DFT results

With PBEsol+DMFT, we obtain for monoclinic CuAsSe4 in C2/c, #15 a largest screened d-shell local moment in the paramagnetic phase of 0.011 μ_B, a largest instantaneous d-shell magnetic moment of 0.516 μ_B and a mass enhancement factor of 1.006.

Calculations on L12 PtNi3 in Pm-3m (+1.2% shear strain between [110] and [001]) with PBEsol+DMFT yield a largest screened d-shell local moment in the paramagnetic phase of 0.333 μ_B, a largest instantaneous d-shell magnetic moment of 1.057 μ_B and a mass enhancement factor of 2.018.